Simulation summary

* ZrSnS4 (space group P2/m), two-dimensional (2D) nanosheet, layer count 3: PBE+D3(BJ) mean distance to the nearest neighbour 2.554 Å, height between the outermost atoms 14.51 Å, mean spacing of the layers 5.780 Å
* IrPtGeSi(010) (space group Pmc2_1), 12.2 Å thin film: PBEsol work function 4.9 eV
* SnSiO4(010) (space group Cmmm), 6.4 Å thin film: LDA computed smallest direct gap 1.815 eV
* TaNbN2 (space group P-6m2): PET-OMAD-S (machine-learned potential) formation energy -1.3 eV/atom